First-principles data

monoclinic Li1 Lu2 O6 Ta1 (P2₁/c, no. 14); DFT (PBEsol); static relative permittivity 34.0
BaCo2Sb2 (Fmmm); PET-OMat-S (machine-learned potential); volume 23.4 A^3/atom
orthorhombic Al3 N1 P2 (Imm2, no. 44); DFT-LDA (remark: without LO-TO splitting); top zone-centre optical mode 670 cm-1
trigonal Be2 Pb1 Te4 Zn1 (P3m1, no. 156); PBEsol+U (remark: doubtful: the gap is so narrow that the bands may be inverted); electron band mass 0.49 m_0